Simulation summary

According to r2SCAN ΔSCF, Ca on Hf's site next to Si on Hf's site in monoclinic HfO2 (space group P21/c) (charge -2, atom: Ca with 7 O at 2.18 to 2.42 Å, part of the defect) (remark: such values missed their lab check, which had only other elements) has a Ca 2p BE shift referenced to the calcium-on-hafnium defect with charge -2 of 0.50 eV, an initial-state term of ΔEB(Ca 2p) (reference: Ca on the Hf site, defect charge -2) of 0.50 eV and a final-state contribution to the Ca 2p core-level shift relative to Ca on the Hf site in charge state -2 of 0.00 eV.